Calculated properties

Within GGA-PBEsol, diffusion of the interstitial F along the coincidence interface of Si-terminated CoSi2(111) with β-Si3N4(0001) (matched at 4:1 surface cells, rotated by 0°, Si3N4 strained by -1.2% and -1.2%) (remark: the same calculation in r2SCAN missed its lab check; an idealized interface; some host atoms leave their sites in the lowest form; depends on the coverage, as the cell is narrow) is found to have a lowest activation energy for migration along the boundary minus that in the bulk of -0.19 eV and a migration barrier in the easiest direction minus the bulk's, plus the segregation energy of -1.88 eV.